First-principles data

Within Boltzmann equation in r2SCAN+U, with Bi's mass set to 58.7, Bi2NiO6 (space group P42/mnm, tetragonal) (temperature: 300, mass of: Bi, mass: 58.7) is found to have a mean fractional linewidth ⟨Γ/ω⟩ at T = 300 K from the phonon BTE (r2SCAN+U, one element assigned a different mass) of 1.23 %, a proportion of heat-carrying phonon scattering caused by 4-phonon interactions at 300 K (Peierls-Boltzmann equation, r2SCAN with a Hubbard U correction, one element assigned a different mass) of 14.6 % and a Λ_50 at 300 K (phonon BTE, r2SCAN+U, mass of one element changed) of 32.9 nm. BiLaMn4O12 (space group P-31m, trigonal) (temperature: 300, mass of: La, mass: 209.0) was studied in Boltzmann equation in r2SCAN+U, with La's mass set to 209, where its mean fractional linewidth ⟨Γ/ω⟩ at T = 300 K from the phonon BTE (r2SCAN+U, one element assigned a different mass) equals 0.91 %, its κ_C/(κ_P + κ_C) at T = 300 K (phonon BTE, r2SCAN+U, mass substitution on one element) equals 4.19 %, its proportion of heat-carrying phonon scattering caused by 4-phonon interactions at 300 K (Peierls-Boltzmann equation, r2SCAN with a Hubbard U correction, one element assigned a different mass) equals 4.7 % and its Λ_50 at 300 K (phonon BTE, r2SCAN+U, mass of one element changed) equals 32.6 nm. Within Boltzmann equation in r2SCAN+U, with Ni's mass set to 184, inverse spinel NiFe2O4 (space group Imma) (temperature: 300, mass of: Ni, mass: 184.0) is found to have a mean fractional linewidth ⟨Γ/ω⟩ at T = 300 K from the phonon BTE (r2SCAN+U, one element assigned a different mass) of 1.36 %, a κ_C/(κ_P + κ_C) at T = 300 K (phonon BTE, r2SCAN+U, mass substitution on one element) of 1.67 %, a proportion of heat-carrying phonon scattering caused by 4-phonon interactions at 300 K (Peierls-Boltzmann equation, r2SCAN with a Hubbard U correction, one element assigned a different mass) of 4.3 % and a Λ_50 at 300 K (phonon BTE, r2SCAN+U, mass of one element changed) of 246.3 nm. CaNb4O12V (space group P1, triclinic) (temperature: 300, mass of: Ca, mass: 24.3) was studied in Boltzmann equation in r2SCAN+U, with Ca's mass set to 24.3, where its mean fractional linewidth ⟨Γ/ω⟩ at T = 300 K from the phonon BTE (r2SCAN+U, one element assigned a different mass) equals 2.87 %, its κ_C/(κ_P + κ_C) at T = 300 K (phonon BTE, r2SCAN+U, mass substitution on one element) equals 16.89 %, its proportion of heat-carrying phonon scattering caused by 4-phonon interactions at 300 K (Peierls-Boltzmann equation, r2SCAN with a Hubbard U correction, one element assigned a different mass) equals 7.5 % and its Λ_50 at 300 K (phonon BTE, r2SCAN+U, mass of one element changed) equals 27.8 nm. Within Boltzmann equation in r2SCAN+U, with Sr's mass set to 40.1, SrCu3O4 (space group Pm-3n) (temperature: 300, mass of: Sr, mass: 40.1) is found to have a mean fractional linewidth ⟨Γ/ω⟩ at T = 300 K from the phonon BTE (r2SCAN+U, one element assigned a different mass) of 1.70 %, a κ_C/(κ_P + κ_C) at T = 300 K (phonon BTE, r2SCAN+U, mass substitution on one element) of 5.00 %, a proportion of heat-carrying phonon scattering caused by 4-phonon interactions at 300 K (Peierls-Boltzmann equation, r2SCAN with a Hubbard U correction, one element assigned a different mass) of 4.0 % and a Λ_50 at 300 K (phonon BTE, r2SCAN+U, mass of one element changed) of 50.0 nm. Within Boltzmann equation in r2SCAN+U, with Na's mass set to 133, Cu5Na2O14Si4 (space group P-1, triclinic) (temperature: 300, grain: 50, mass of: Na, mass: 133.0) is found to have a mean fractional linewidth ⟨Γ/ω⟩ at T = 300 K from the phonon BTE (r2SCAN+U, one element assigned a different mass) of 2.14 %, a κ_C/(κ_P + κ_C) at T = 300 K (phonon BTE, r2SCAN+U, mass substitution on one element) of 13.79 %, a proportion of heat-carrying phonon scattering caused by 4-phonon interactions at 300 K (Peierls-Boltzmann equation, r2SCAN with a Hubbard U correction, one element assigned a different mass) of 10.5 % and a Λ_50 at 300 K (phonon BTE, r2SCAN+U, mass of one element changed) of 40.7 nm. Within Boltzmann equation in r2SCAN+U, with K's mass set to 120, KMnNaO2 (space group C2/m, monoclinic) (temperature: 300, mass of: K, mass: 120.0) is found to have a mean fractional linewidth ⟨Γ/ω⟩ at T = 300 K from the phonon BTE (r2SCAN+U, one element assigned a different mass) of 3.07 %, a κ_C/(κ_P + κ_C) at T = 300 K (phonon BTE, r2SCAN+U, mass substitution on one element) of 6.13 %, a proportion of heat-carrying phonon scattering caused by 4-phonon interactions at 300 K (Peierls-Boltzmann equation, r2SCAN with a Hubbard U correction, one element assigned a different mass) of 13.4 % and a Λ_50 at 300 K (phonon BTE, r2SCAN+U, mass of one element changed) of 10.6 nm. manganese orthostannate (Mn2SnO4) (space group P4322, tetragonal) (temperature: 300, mass of: Sn, mass: 47.9) was studied in Boltzmann equation in r2SCAN+U, with Sn's mass set to 47.9, where its mean fractional linewidth ⟨Γ/ω⟩ at T = 300 K from the phonon BTE (r2SCAN+U, one element assigned a different mass) equals 1.79 %, its κ_C/(κ_P + κ_C) at T = 300 K (phonon BTE, r2SCAN+U, mass substitution on one element) equals 5.31 %, its proportion of heat-carrying phonon scattering caused by 4-phonon interactions at 300 K (Peierls-Boltzmann equation, r2SCAN with a Hubbard U correction, one element assigned a different mass) equals 4.4 % and its Λ_50 at 300 K (phonon BTE, r2SCAN+U, mass of one element changed) equals 142.8 nm. Mn3O10Sr4 (space group Cmce, orthorhombic) (temperature: 300, mass of: Sr, mass: 137.3) was studied in Boltzmann equation in r2SCAN+U, with Sr's mass set to 137.3, where its mean fractional linewidth ⟨Γ/ω⟩ at T = 300 K from the phonon BTE (r2SCAN+U, one element assigned a different mass) equals 3.56 %, its κ_C/(κ_P + κ_C) at T = 300 K (phonon BTE, r2SCAN+U, mass substitution on one element) equals 27.34 %, its proportion of heat-carrying phonon scattering caused by 4-phonon interactions at 300 K (Peierls-Boltzmann equation, r2SCAN with a Hubbard U correction, one element assigned a different mass) equals 14.2 % and its Λ_50 at 300 K (phonon BTE, r2SCAN+U, mass of one element changed) equals 4.7 nm. Within Boltzmann equation in r2SCAN+U, with Te's mass set to 209, NiTeO4 (space group I41md) (temperature: 300, mass of: Te, mass: 209.0) is found to have a mean fractional linewidth ⟨Γ/ω⟩ at T = 300 K from the phonon BTE (r2SCAN+U, one element assigned a different mass) of 1.11 %, a κ_C/(κ_P + κ_C) at T = 300 K (phonon BTE, r2SCAN+U, mass substitution on one element) of 2.10 %, a proportion of heat-carrying phonon scattering caused by 4-phonon interactions at 300 K (Peierls-Boltzmann equation, r2SCAN with a Hubbard U correction, one element assigned a different mass) of 3.7 % and a Λ_50 at 300 K (phonon BTE, r2SCAN+U, mass of one element changed) of 75.5 nm. Mn(IO3)2 (space group P21) (temperature: 300, mass of: Mn, mass: 13.9) was studied in Boltzmann equation in r2SCAN+U, with Mn's mass set to 13.9, where its mean fractional linewidth ⟨Γ/ω⟩ at T = 300 K from the phonon BTE (r2SCAN+U, one element assigned a different mass) equals 2.73 %, its κ_C/(κ_P + κ_C) at T = 300 K (phonon BTE, r2SCAN+U, mass substitution on one element) equals 12.91 %, its proportion of heat-carrying phonon scattering caused by 4-phonon interactions at 300 K (Peierls-Boltzmann equation, r2SCAN with a Hubbard U correction, one element assigned a different mass) equals 8.6 % and its Λ_50 at 300 K (phonon BTE, r2SCAN+U, mass of one element changed) equals 21.1 nm. Within Boltzmann equation in r2SCAN+U, with Cu's mass set to 300, CuMnO6Sr3 (space group C2/c, monoclinic) (temperature: 300, mass of: Cu, mass: 300.0) is found to have a mean fractional linewidth ⟨Γ/ω⟩ at T = 300 K from the phonon BTE (r2SCAN+U, one element assigned a different mass) of 2.02 %, a κ_C/(κ_P + κ_C) at T = 300 K (phonon BTE, r2SCAN+U, mass substitution on one element) of 7.22 %, a proportion of heat-carrying phonon scattering caused by 4-phonon interactions at 300 K (Peierls-Boltzmann equation, r2SCAN with a Hubbard U correction, one element assigned a different mass) of 3.2 % and a Λ_50 at 300 K (phonon BTE, r2SCAN+U, mass of one element changed) of 50.1 nm. CoP2O6 (space group C2/c) (temperature: 300, mass of: O, mass: 4.0) was studied in Boltzmann equation in r2SCAN+U, with O's mass set to 4, where its mean fractional linewidth ⟨Γ/ω⟩ at T = 300 K from the phonon BTE (r2SCAN+U, one element assigned a different mass) equals 6.14 %, its κ_C/(κ_P + κ_C) at T = 300 K (phonon BTE, r2SCAN+U, mass substitution on one element) equals 25.45 %, its proportion of heat-carrying phonon scattering caused by 4-phonon interactions at 300 K (Peierls-Boltzmann equation, r2SCAN with a Hubbard U correction, one element assigned a different mass) equals 43.3 % and its Λ_50 at 300 K (phonon BTE, r2SCAN+U, mass of one element changed) equals 13.5 nm. Li2NiO2 (space group P-3m1, trigonal) (temperature: 300, grain: 50, mass of: Li, mass: 59.0) was studied in Boltzmann equation in r2SCAN+U, with Li's mass set to 59, where its mean fractional linewidth ⟨Γ/ω⟩ at T = 300 K from the phonon BTE (r2SCAN+U, one element assigned a different mass) equals 2.30 %, its κ_C/(κ_P + κ_C) at T = 300 K (phonon BTE, r2SCAN+U, mass substitution on one element) equals 3.00 %, its proportion of heat-carrying phonon scattering caused by 4-phonon interactions at 300 K (Peierls-Boltzmann equation, r2SCAN with a Hubbard U correction, one element assigned a different mass) equals 6.0 % and its Λ_50 at 300 K (phonon BTE, r2SCAN+U, mass of one element changed) equals 29.3 nm. Mn2O7Y2 (space group Fd-3m, cubic) (temperature: 300, mass of: Y, mass: 22.2) was studied in Boltzmann equation in r2SCAN+U, with Y's mass set to 22.2, where its mean fractional linewidth ⟨Γ/ω⟩ at T = 300 K from the phonon BTE (r2SCAN+U, one element assigned a different mass) equals 1.80 %, its κ_C/(κ_P + κ_C) at T = 300 K (phonon BTE, r2SCAN+U, mass substitution on one element) equals 8.00 %, its proportion of heat-carrying phonon scattering caused by 4-phonon interactions at 300 K (Peierls-Boltzmann equation, r2SCAN with a Hubbard U correction, one element assigned a different mass) equals 5.0 % and its Λ_50 at 300 K (phonon BTE, r2SCAN+U, mass of one element changed) equals 48.2 nm. Within Boltzmann equation in r2SCAN+U, with Eu's mass set to 87.6, Cu3EuO4 (space group Pm-3n, cubic) (temperature: 300, mass of: Eu, mass: 87.6) is found to have a mean fractional linewidth ⟨Γ/ω⟩ at T = 300 K from the phonon BTE (r2SCAN+U, one element assigned a different mass) of 2.70 %, a κ_C/(κ_P + κ_C) at T = 300 K (phonon BTE, r2SCAN+U, mass substitution on one element) of 11.00 %, a proportion of heat-carrying phonon scattering caused by 4-phonon interactions at 300 K (Peierls-Boltzmann equation, r2SCAN with a Hubbard U correction, one element assigned a different mass) of 4.0 % and a Λ_50 at 300 K (phonon BTE, r2SCAN+U, mass of one element changed) of 13.7 nm. MgMo2O4 (space group Fd-3m, cubic) (temperature: 300, mass of: Mg, mass: 40.1) was studied in Boltzmann equation in r2SCAN+U, with Mg's mass set to 40.1, where its mean fractional linewidth ⟨Γ/ω⟩ at T = 300 K from the phonon BTE (r2SCAN+U, one element assigned a different mass) equals 0.80 %, its κ_C/(κ_P + κ_C) at T = 300 K (phonon BTE, r2SCAN+U, mass substitution on one element) equals 1.00 %, its proportion of heat-carrying phonon scattering caused by 4-phonon interactions at 300 K (Peierls-Boltzmann equation, r2SCAN with a Hubbard U correction, one element assigned a different mass) equals 18.0 % and its Λ_50 at 300 K (phonon BTE, r2SCAN+U, mass of one element changed) equals 182.7 nm. FeIrO4 (space group I41md, tetragonal) (temperature: 300, mass of: Ir, mass: 55.9) was studied in Boltzmann equation in r2SCAN+U, with Ir's mass set to 55.9, where its mean fractional linewidth ⟨Γ/ω⟩ at T = 300 K from the phonon BTE (r2SCAN+U, one element assigned a different mass) equals 1.11 %, its κ_C/(κ_P + κ_C) at T = 300 K (phonon BTE, r2SCAN+U, mass substitution on one element) equals 2.16 %, its proportion of heat-carrying phonon scattering caused by 4-phonon interactions at 300 K (Peierls-Boltzmann equation, r2SCAN with a Hubbard U correction, one element assigned a different mass) equals 4.1 % and its Λ_50 at 300 K (phonon BTE, r2SCAN+U, mass of one element changed) equals 60.3 nm. tetragonal spinel manganese orthotitanate (temperature: 300, mass of: Ti, mass: 200.0) was studied in Boltzmann equation in r2SCAN+U, with Ti's mass set to 200, where its mean fractional linewidth ⟨Γ/ω⟩ at T = 300 K from the phonon BTE (r2SCAN+U, one element assigned a different mass) equals 2.97 %, its κ_C/(κ_P + κ_C) at T = 300 K (phonon BTE, r2SCAN+U, mass substitution on one element) equals 9.02 %, its proportion of heat-carrying phonon scattering caused by 4-phonon interactions at 300 K (Peierls-Boltzmann equation, r2SCAN with a Hubbard U correction, one element assigned a different mass) equals 7.3 % and its Λ_50 at 300 K (phonon BTE, r2SCAN+U, mass of one element changed) equals 111.5 nm. Within Boltzmann equation in r2SCAN+U, with O's mass set to 64, MgVO3 (space group Cmcm) (temperature: 300, mass of: O, mass: 64.0) is found to have a mean fractional linewidth ⟨Γ/ω⟩ at T = 300 K from the phonon BTE (r2SCAN+U, one element assigned a different mass) of 1.47 %, a κ_C/(κ_P + κ_C) at T = 300 K (phonon BTE, r2SCAN+U, mass substitution on one element) of 2.51 %, a proportion of heat-carrying phonon scattering caused by 4-phonon interactions at 300 K (Peierls-Boltzmann equation, r2SCAN with a Hubbard U correction, one element assigned a different mass) of 25.0 % and a Λ_50 at 300 K (phonon BTE, r2SCAN+U, mass of one element changed) of 15.5 nm. Within Boltzmann equation in r2SCAN+U, with P's mass set to 74.9, Cu5O10P2 (space group P-1, triclinic) (temperature: 300, mass of: P, mass: 74.9) is found to have a mean fractional linewidth ⟨Γ/ω⟩ at T = 300 K from the phonon BTE (r2SCAN+U, one element assigned a different mass) of 5.74 %, a κ_C/(κ_P + κ_C) at T = 300 K (phonon BTE, r2SCAN+U, mass substitution on one element) of 32.27 %, a proportion of heat-carrying phonon scattering caused by 4-phonon interactions at 300 K (Peierls-Boltzmann equation, r2SCAN with a Hubbard U correction, one element assigned a different mass) of 26.9 % and a Λ_50 at 300 K (phonon BTE, r2SCAN+U, mass of one element changed) of 2.5 nm. Cd2Mn3O8 (space group C2/m) (temperature: 300, mass of: Cd, mass: 300.0) was studied in Boltzmann equation in r2SCAN+U, with Cd's mass set to 300, where its mean fractional linewidth ⟨Γ/ω⟩ at T = 300 K from the phonon BTE (r2SCAN+U, one element assigned a different mass) equals 1.12 %, its κ_C/(κ_P + κ_C) at T = 300 K (phonon BTE, r2SCAN+U, mass substitution on one element) equals 2.82 %, its proportion of heat-carrying phonon scattering caused by 4-phonon interactions at 300 K (Peierls-Boltzmann equation, r2SCAN with a Hubbard U correction, one element assigned a different mass) equals 5.9 % and its Λ_50 at 300 K (phonon BTE, r2SCAN+U, mass of one element changed) equals 68.6 nm. Within Boltzmann equation in r2SCAN+U, with Ag's mass set to 63.5, Ag11O26V6 (space group P-1, triclinic) (temperature: 300, mass of: Ag, mass: 63.5) is found to have a mean fractional linewidth ⟨Γ/ω⟩ at T = 300 K from the phonon BTE (r2SCAN+U, one element assigned a different mass) of 4.04 %, a κ_C/(κ_P + κ_C) at T = 300 K (phonon BTE, r2SCAN+U, mass substitution on one element) of 37.50 %, a proportion of heat-carrying phonon scattering caused by 4-phonon interactions at 300 K (Peierls-Boltzmann equation, r2SCAN with a Hubbard U correction, one element assigned a different mass) of 12.6 % and a Λ_50 at 300 K (phonon BTE, r2SCAN+U, mass of one element changed) of 17.7 nm. Within Boltzmann equation in r2SCAN+U, with Na's mass set to 7, Na2Ni3O5 (space group P-1, triclinic) (temperature: 300, mass of: Na, mass: 7.0) is found to have a mean fractional linewidth ⟨Γ/ω⟩ at T = 300 K from the phonon BTE (r2SCAN+U, one element assigned a different mass) of 1.17 %, a κ_C/(κ_P + κ_C) at T = 300 K (phonon BTE, r2SCAN+U, mass substitution on one element) of 5.58 %, a proportion of heat-carrying phonon scattering caused by 4-phonon interactions at 300 K (Peierls-Boltzmann equation, r2SCAN with a Hubbard U correction, one element assigned a different mass) of 4.2 % and a Λ_50 at 300 K (phonon BTE, r2SCAN+U, mass of one element changed) of 34.0 nm.